{"formula": "t-Hf0.5Zr0.5O2 (101) slab in vacuum (P42/nmc, 6 cation layers)", "case": "indexed on a 3.6 × 3.6 × 5.2 Å cell, Hf and Zr in alternate planes, with 2 H2O taken up on each face, doped with 1 Si for Hf per 45 Å² cell, dopants in the outermost cation layer at the face with the higher vacuum level before doping", "xc": "r2SCAN on r2SCAN+rVV10 geometries", "remark": "the same calculation in r2SCAN+rVV10 missed its lab check", "E_seg (vs. middle of the slab, negative = favorable) [eV per Si]": -0.532}